DFT results

GdPd2In [Immm] | MVS | magnetic moment: 1.84 μ_B/atom
MgNiO2 [Pmmm], -4.5% uniaxial strain along [001] | r²SCAN | magnetic moment: 0.00 μ_B/atom
Ta3Fe [P4/mmm] | GGA-PBEsol | magnetic moment: 0.11 μ_B/atom
MgFePt2 [P4/mmm], +0.5% biaxial strain in the (001) plane | HSE | magnetic moment: 1.02 μ_B/atom
MnPbF6 [P-1], on the lattice of MnSnF6 | vdW-DF2 | magnetic moment: 0.00 μ_B/atom
BaIrF6 [R-3m], +1.5% biaxial strain in the (11-20) plane | r²SCAN | magnetic moment: 0.12 μ_B/atom
MgMnPt4Au2N2 [I4/mmm], on the lattice of MgMnNi4Au2N2 | GGA-PBEsol | magnetic moment: 0.33 μ_B/atom
GdLaO2 [C2/m] | PBEsol+SOC | magnetic moment: 1.68 μ_B/atom
Au2RuBr6 [R-3] | r2SCAN+rVV10 | magnetic moment: 0.22 μ_B/atom
Ni2Ag3 [R-3m], on the lattice of Pt2Ag3 | r²SCAN | magnetic moment: 0.34 μ_B/atom
Fe5S4 [I4/m] | vdW-DF-cx | magnetic moment: 1.50 μ_B/atom
Rh2PtCoAl4 [R-3m] | OFR2 | magnetic moment: 0.18 μ_B/atom